First-principles data

[TPSS] K2HgGeSe4 (space group #121): ΔHf = -0.74 eV atom⁻¹
[SevenNet-l3i5 (machine-learned potential)] Zr-Fe-Ni compound Zr3Fe2Ni (space group #139): ΔHf = -0.29 eV atom⁻¹